DFT results

## ordered WSe0.25Te1.75 (Pm), neutral Te-on-W antisite defect (Te_W) (site 2 of 4), vs. pure elements, 24 atoms/cell
rVV10 results
formation energy: 2.6 eV

## ordered Ga0.5Al1.5O3 (R3), neutral Al vacancy (V_Al) (site 2 of 3), vs. pure elements, 40 atoms/cell
DFT-PBE results
remark: doubtful
formation energy: 11.7 eV

## Y3AlN4 (P-43m), neutral Al vacancy (V_Al), vs. pure elements, 32 atoms/cell
DFT-PBEsol results
remark: doubtful
formation energy: 6.7 eV

## TiMo3S8 (P-6m2), neutral Mo vacancy (site 2 of 2), 36-atom cell, from the pure elements
PBE+D3(BJ) results
formation energy: 6.9 eV